Ca4Cu3Zn (space group Pmm2), neutral Cu interstitial, 32-atom cell by rev-vdW-DF2 -> D(E) averaged from about 0.4 eV below to about 0.4 eV above E_F 0.591 states/eV per atom
Mg3Cu2Zn2P4 (space group P-3m1), Au substituting for Zn, 1 in 8 by r²SCAN -> substitutional energy 0.57 eV
GaCu2Y2 (space group Cmmm, orthorhombic), (110) surface plane, 7.7 Å thick by r²SCAN -> E_vac − E_F 2.97 eV
ordered Si0.25Ge0.75S (space group Cm, monoclinic) by HISS (remark: doubtful: it includes the strain energy of another functional's geometry) -> energy of mixing ΔE_mix (reference states: SiS and GeS, both in space group Cmc21) -0.143 meV per atom
Ni3PtGe2 (space group P4mm, tetragonal), gallium substituting for germanium (Ga_Ge) (next to 5 Ni and 4 Pt), sublattice concentration 1/8 by GGA-PBEsol -> D(E) averaged from about 0.4 eV below to about 0.4 eV above E_F 0.279 states/eV per atom
CuAu-type InCuS2, iron substituting for copper (Fe_Cu), sublattice concentration 1/8 by r²SCAN+rVV10 -> calculated largest gap near E_F 0.255 eV, calculated gap between the highest occupied and lowest unoccupied levels 0.000 eV; vs experiment: undoped InCuS2 (chalcopyrite): band gap 1.5 eV (direct, rounded value)
AuIn2 (space group Fm-3m), Rh substituting for In, 1 in 16 by HSE (remark: doubtful: it includes the strain energy of another functional's geometry) -> substitutional energy 1.18 eV
HfCuSi2 (space group P4/nmm), (100) surface, 5.5 Å film by GGA-PBEsol -> D(E) averaged from about 0.2 eV below to about 0.2 eV above E_F 0.565 states/eV per atom
SnCl2 (space group C2/m, monoclinic) by r²SCAN -> electron effective mass 0.46 m_0
Al2Rh2Ca (space group P4/mbm, tetragonal), (100) surface plane, 11.1 Å thick by GGA-PBEsol -> D(E) averaged from about 0.2 eV below to about 0.2 eV above E_F 0.400 states/eV per atom
Pd5CdP (space group P4/mmm), neutral Pd-on-Cd antisite, 28-atom cell, from the pure elements by SevenNet-0 (machine-learned potential) -> defect formation energy 1.16 eV
Sn2Au2Sr3 (space group C2/m, monoclinic), (001) surface plane, 15.1 Å thick by PET-OMat-S (machine-learned potential) -> surface energy per unit area 0.57 J/m^2
Pt5InGe (space group P4/mmm), Ag substituting for Pt (12-fold site), 1 in 20 by HISS -> D(E) averaged from about 0.4 eV below to about 0.4 eV above E_F 0.244 states/eV per atom
GaPd6Ca2 (space group C2/m, monoclinic), (001) surface plane, 11.7 Å thick by r²SCAN+D3(BJ)-ATM -> D(E) averaged from about 0.2 eV below to about 0.2 eV above E_F 0.328 states/eV per atom
Ni3C (space group P6_322, hexagonal) by r²SCAN -> D(E) averaged from about 0.4 eV below to about 0.4 eV above E_F 0.644 states/eV per atom
Zn4Au3InNi8 (space group Immm, orthorhombic) by GGA-PBEsol -> volume 12.8 Å3/atom